Task: estimate the harmonic transition-state theory on rev-vdW-DF2 result for the reaction RuCl4* → RuCl3* + Cl* on Ru(0001) precovered with 9.8 O per nm² (1.02 nm² cell) (remark: this method missed its lab check on clean surfaces' barriers; may be too fast, as any rise to the separated fragments isn't counted).
Answer: log10 of the forward rate constant in s⁻¹ at 200 °C 8.8, log10 of the forward rate constant in s⁻¹ at 300 °C 9.6, log10 of the forward rate constant in s⁻¹ at 400 °C 10.2 and log₁₀ of the reaction probability per gas-surface collision at 300 °C, without blocking by the layer 0.0

Q: What does harmonic transition-state theory on r2SCAN+rVV10//rev-vdW-DF2 give for RhCl(PF3)2* dissociation to Rh(PF3)2* + Cl* on CO/Rh(211) with 7.3 CO species/nm² (A = 1.78 nm²) (remark: the same calculation in rev-vdW-DF2 missed its lab check on clean surfaces' barriers; it may split as it lands; the slab's lower magnetic state isn't used; may be too fast, as any rise to the separated fragments isn't counted)?
A: The log10 of the forward rate constant in s⁻¹ at 200 °C is 10.7, the log10 of the forward rate constant in s⁻¹ at 300 °C is 11.0 and the log10 of the forward rate constant in s⁻¹ at 400 °C is 11.2.

Task: estimate the harmonic transition-state theory on rev-vdW-DF2 result for loss of one H atom from adsorbed CHNH2 to the surface, forming CHNH* and H*, on Al-terminated Ni2Al3(10-11) (remark: this method missed its lab check on barriers).
Answer: log10 of the forward rate constant in s⁻¹ at 200 °C 4.0, log10 of the forward rate constant in s⁻¹ at 300 °C 5.7, log10 of the forward rate constant in s⁻¹ at 400 °C 6.8 and base-10 logarithm of the per-site reverse rate constant in s⁻¹ at 300 °C and unit coverages -2.9

Task: estimate the harmonic transition-state theory on rev-vdW-DF2 result for scission of SiH3N(CH3)2* into N(CH3)2* and SiH3* on Si-terminated TiSi2 (111) in the C54 structure, precovered with 13.2 F atoms per nm² (A = 1.36 nm²) (remark: this method missed its lab check on clean surfaces' barriers; the surface itself rearranges; the layer rearranges into a lower form than its reference; it may split as it lands; the layer has a lower arrangement that the search missed; the barrier may be too high, as the path starts above the reactants' lowest state; counts from the reactant's rearranged layer; the top may be too high, as its layer is in a higher form than the reactant's; the search may have missed a lower arrangement of the layer; may include a further rebuilding of the surface; the layer is metastable; may be too fast, as any rise to the separated fragments isn't counted).
Answer: log10 of the forward rate constant in s⁻¹ at 200 °C -6.1, log10 of the forward rate constant in s⁻¹ at 300 °C -2.9 and log10 of the forward rate constant in s⁻¹ at 400 °C -0.6

Task: estimate the harmonic transition-state theory on RPBE//rev-vdW-DF2 result for the reaction Ni(CH2CHCH2)(Cp)* → Ni(CH2CHCH2)* + (Cp)* on Ni-terminated δ-Ni2Si(100) (axes b < a < c) precovered with 1.9 CH2CHCH2 per nm² (A = 1.05 nm²) (remark: the layer rearranges into a higher form than its reference, and a lower one may exist; an adsorbate's ring lies on the surface, and has nearly left its metal; may be too fast, as any rise to the separated fragments isn't counted; the reactant is unbound in this method, so this means little).
Answer: log10 of the forward rate constant in s⁻¹ at 200 °C 11.6, log10 of the forward rate constant in s⁻¹ at 300 °C 11.9 and log10 of the forward rate constant in s⁻¹ at 400 °C 12.0

Task: estimate the harmonic transition-state theory on RPBE//rev-vdW-DF2 result for oxygen-assisted abstraction IrH(CO)4* + O* → IrH(CO)3* + CO2* on Ir(111) precovered with 7.4 O per nm² (A = 1.61 nm²) (remark: an adsorbed state may be short-lived; the barrier may be too low, as DFT didn't follow the whole path; DFT didn't follow the whole path; an earlier saddle may be higher; may be too fast, as any rise to the separated fragments isn't counted).
Answer: log10(kf/s⁻¹) at 200 °C, per site at unit coverages 4.1, log10(kf/s⁻¹) at 300 °C, per site at unit coverages 5.6 and log10(kf/s⁻¹) at 400 °C, per site at unit coverages 6.6

Q: What does harmonic transition-state theory on rev-vdW-DF2 give for the reaction Hf(MeCp)2(NH)* → Hf(MeCp)2* + NH* on Hf/N-terminated HfN(100) (remark: this method missed its lab check on barriers; an adsorbate's ring lies on the surface, and has nearly left its metal; the barrier may be far too high, as the path may not begin at the reactant's lowest pose)?
A: The log10 of the forward rate constant in s⁻¹ at 200 °C is -10.8, the log10 of the forward rate constant in s⁻¹ at 300 °C is -6.6 and the log10 of the forward rate constant in s⁻¹ at 400 °C is -3.7.

Task: estimate the harmonic transition-state theory on r2SCAN+rVV10//rev-vdW-DF2 result for the splitting of surface-bound NbBr5 into adsorbed NbBr4 and one bromine adatom on the silicon-terminated (10-12) face of NbSi2 precovered with 7.8 chlorine atoms per square nanometer (A = 1.53 nm²) (remark: the same calculation in rev-vdW-DF2 missed its lab check on clean surfaces' barriers; the surface itself rearranges; an adsorbed state may be short-lived; the layer has a lower arrangement that the search missed; the layer rearranges into a higher form than its reference, and a lower one may exist; may be too fast, as any rise to the separated fragments isn't counted).
Answer: log10 of the forward rate constant in s⁻¹ at 200 °C 9.1, log10 of the forward rate constant in s⁻¹ at 300 °C 9.7 and log10 of the forward rate constant in s⁻¹ at 400 °C 10.2

Q: What does harmonic transition-state theory on optB88-vdW//rev-vdW-DF2 give for the reaction Ir(CH2CHCH)* → Ir* + CH2CHCH* on Al/Ir-terminated IrAl(110) precovered with 5.9 Al(CH3) per nm² (1.02 nm² cell) (remark: the same calculation in rev-vdW-DF2 missed its lab check on clean surfaces' barriers; the layer rearranges into a higher form than its reference, and a lower one may exist; an adsorbed state may be short-lived; the saddle is mainly another motion than the bond's breaking)?
A: The log10 of the forward rate constant in s⁻¹ at 200 °C is -5.7, the log10 of the forward rate constant in s⁻¹ at 300 °C is -2.3 and the log10 of the forward rate constant in s⁻¹ at 400 °C is 0.1.

Q: What does harmonic transition-state theory on optB88-vdW//rev-vdW-DF2 give for the surface reaction NiHCl* + H* → NiCl* + H2* on the Al-terminated NiAl(100) surface (remark: the same calculation in rev-vdW-DF2 missed its lab check on barriers; no saddle was found on the path)?
A: The log10(kf/s⁻¹) at 200 °C, per site at unit coverages is 2.9, the log10(kf/s⁻¹) at 300 °C, per site at unit coverages is 5.4, the log10(kf/s⁻¹) at 400 °C, per site at unit coverages is 7.2 and the base-10 logarithm of the per-site reverse rate constant in s⁻¹ at 300 °C and unit coverages is 12.2.

Q: What does harmonic transition-state theory on optB88-vdW//rev-vdW-DF2 give for Mo(C6H6)2* splitting into Mo(C6H6)* and C6H6* on the (112) facet of tetragonal MoSi2, Si-terminated, with 6.1 Cl per nm² preadsorbed (A = 1.65 nm²) (remark: the same calculation in rev-vdW-DF2 missed its lab check on clean surfaces' barriers; the surface itself rearranges; includes a transfer of charge that depends on the cell, and is probably overstated; the barrier may be too high, as the path starts above the reactants' lowest state; the layer rearranges into a higher form than its reference, and a lower one may exist; the search may have missed a lower arrangement of the layer; may include a further rebuilding of the surface; only an estimate, as no saddle converged; may be too fast, as any rise to the separated fragments isn't counted)?
A: The log10 of the forward rate constant in s⁻¹ at 200 °C is -14.3, the log10 of the forward rate constant in s⁻¹ at 300 °C is -9.6 and the log10 of the forward rate constant in s⁻¹ at 400 °C is -6.3.

Q: What does harmonic transition-state theory on optB88-vdW//rev-vdW-DF2 give for CCCC(CF2)O* → CCCC(CF)O* + F* on Al/Cu-terminated θ-CuAl2(101) (remark: the same calculation in rev-vdW-DF2 missed its lab check on barriers; the surface itself rearranges)?
A: The log10 of the forward rate constant in s⁻¹ at 200 °C is 11.0, the log10 of the forward rate constant in s⁻¹ at 300 °C is 11.2, the log10 of the forward rate constant in s⁻¹ at 400 °C is 11.4 and the base-10 logarithm of the per-site reverse rate constant in s⁻¹ at 300 °C and unit coverages is -4.6.

Q: What does harmonic transition-state theory on optB88-vdW//rev-vdW-DF2 give for the reaction Co(tmeda)Cl2* → Co(CH3N(CH3)CH2CHN(CH3)CH3)Cl2* + H* on Si-terminated CoSi2(111) precovered with 6.1 I per nm² (1.49 nm² cell, tmeda: tetramethylethylenediamine) (remark: the same calculation in rev-vdW-DF2 missed its lab check on clean surfaces' barriers; an adsorbed state may be short-lived; the barrier may be too high, as the path starts above the reactants' lowest state; the layer rearranges into a higher form than its reference, and a lower one may exist; the search may have missed a lower arrangement of the layer; may be too fast, as any rise to the separated fragments isn't counted)?
A: The log10 of the forward rate constant in s⁻¹ at 200 °C is -13.1, the log10 of the forward rate constant in s⁻¹ at 300 °C is -8.5 and the log10 of the forward rate constant in s⁻¹ at 400 °C is -5.3.

Task: estimate the harmonic transition-state theory on RPBE//rev-vdW-DF2 result for the reaction Al(N(CH3)2)* → Al* + N(CH3)2* on Al/Rh-terminated RhAl(110) precovered with 4.0 Cl per nm² (A = 1.01 nm²) (remark: the barrier may be too high, as the path starts above the reactants' lowest state; the layer rearranges into a higher form than its reference, and a lower one may exist).
Answer: log10 of the forward rate constant in s⁻¹ at 200 °C -11.1, log10 of the forward rate constant in s⁻¹ at 300 °C -7.1 and log10 of the forward rate constant in s⁻¹ at 400 °C -4.3

Q: What does harmonic transition-state theory on rev-vdW-DF2 give for the reaction SiN(CH3)2* + H* → HN(CH3)2* + Si* on Si/Ti-terminated Ti5Si3(0001) (remark: this method missed its lab check on barriers; the program warned about an electronic state; the saddle is only one stage's, and another may be higher; a much lower path may exist; DFT didn't follow the whole path)?
A: The log10(kf/s⁻¹) at 200 °C, per site at unit coverages is -11.6, the log10(kf/s⁻¹) at 300 °C, per site at unit coverages is -7.2, the log10(kf/s⁻¹) at 400 °C, per site at unit coverages is -4.1 and the base-10 logarithm of the per-site reverse rate constant in s⁻¹ at 300 °C and unit coverages is 5.0.

Task: estimate the harmonic transition-state theory on optB88-vdW//rev-vdW-DF2 result for the reaction MoCl4* → MoCl3* + Cl* on Mo(321) precovered with 7.2 CH3 per nm² (1.11 nm² cell) (remark: the same calculation in rev-vdW-DF2 missed its lab check on clean surfaces' barriers; the layer rearranges into a higher form than its reference, and a lower one may exist; an adsorbed state may be short-lived; the saddle has no imaginary mode on a rigid slab; the search may have missed a lower arrangement of the layer; may be too fast, as any rise to the separated fragments isn't counted).
Answer: log10 of the forward rate constant in s⁻¹ at 200 °C 9.4, log10 of the forward rate constant in s⁻¹ at 300 °C 10.1 and log10 of the forward rate constant in s⁻¹ at 400 °C 10.5